1. braunite Mn7SiO12, neutral Va_O, O-rich growth conditions: r2SCAN+U E_form 3.3 eV
2. AlN: AlN with 2 Ge added, and 2 Al and 1 N removed, in charge state +1, structure 6ea58e: PBEsol energy relative to the starting structure -1.20 eV
3. cubic CsBi3F10 (Fm-3m, no. 225): r²SCAN net spin moment 0.0 Bohr magnetons per atom
4. monoclinic Rh3AsTe3 (Cm, no. 8), NM calculation: r²SCAN crystallographic density Dx 8.73 g cm⁻³, cohesive energy per atom 4.13 eV per atom, density of states at the Fermi level 0.371 per eV per atom
5. monoclinic PbSnGe2S4 (Pm, no. 6): rev-vdW-DF2 E_f -0.4 eV per atom
6. ZrGeO4 (I41/a): r²SCAN electronic part of the relative permittivity at the r²SCAN level 4.53
7. monoclinic tungsten(VI) oxide (P21/c, no. 14): HSE06 calculated smallest direct band-gap energy Eg,dir 3.11 eV [measured: WO3 (monoclinic, P21/c): band gap = 2.8 eV]
8. cubic rubidium fluorosilicate (Fm-3m, no. 225): r²SCAN crystallographic density Dx 3.50 g cm⁻³, energy relative to competing phases -85 meV/atom, cohesive energy per atom 4.67 eV per atom [measured: density = 3.3383 g/cm³ (293 K)]